LaMgZn2Ge2 in P-3m1; r2SCAN; states at the Fermi level: 0.29 per eV per atom
Ca₃Mg₉Pd₂ in #71; r2SCAN; states at the Fermi level: 0.51 per eV per atom